Calculated properties

With rev-vdW-DF2, we obtain for H atom adsorbed on Ir(211) at a F precoverage of 12.8 nm⁻² (slab area 1.09 × 10⁻¹⁴ cm² per cell) (remark: this method missed its lab check on clean surfaces) a formation energy (against H2(g)) of -0.28 eV and a change in adsorption energy from the clean surface (positive if weaker) of 0.49 eV. With r²SCAN, we obtain for a Si vacancy near the interface of SiO2 on 4H-SiC(1-100) (3.7 Å into the 4H-SiC from interface 1, at a site bonded to 4 C, Fermi level at the VBM of 4H-SiC, against Si) (remark: one site in one model; the defect moves or rebonds away from this site; not checked against measurements) a formation energy (charge +2) of 4.95 eV, a formation energy (charge +1) of 5.77 eV and a formation energy (charge 0) of 7.36 eV.